LuSF in R-3m ([0001], [11-20] shear strain component = +3.38%) was studied in DFT (r2SCAN), where its reciprocal of the direction-averaged inverse hole effective mass equals 0.552 mₑ, its energy relative to the unstrained structure equals 1.993 meV atom⁻¹ and its tangential stress equals 1.032 GPa.

CN in Pnnm (under 8 GPa) was studied in DFT (r2SCAN), where its reciprocal of the direction-averaged inverse hole effective mass equals 0.632 mₑ.

Cd3SbCl3 in Pm was studied in PBEsol+D3(BJ), where its reciprocal of the direction-averaged inverse hole effective mass equals 0.213 mₑ.

lithium niobite (LiNbO2) was studied in TASK, where its reciprocal of the direction-averaged inverse hole effective mass equals 0.640 mₑ.

BaSr2O3 in C2/m was studied in r2SCAN+D4 (remark: doubtful), where its reciprocal of the direction-averaged inverse hole effective mass equals 1.192 mₑ.

Cs2SnClBr5 in I4mm was studied in DFT (r2SCAN) (remark: doubtful), where its reciprocal of the direction-averaged inverse hole effective mass equals 1.248 mₑ.

Ba2TiSnO6 in P4/mmm (+3.6% shear strain between [001] and [110]) was studied in hybrid DFT (HSE06) (remark: doubtful), where its reciprocal of the direction-averaged inverse hole effective mass equals 1.113 mₑ.

carbon disulphide (CS2) in Pbcn was studied in r2SCAN+D3(BJ), where its reciprocal of the direction-averaged inverse hole effective mass equals 1.210 mₑ.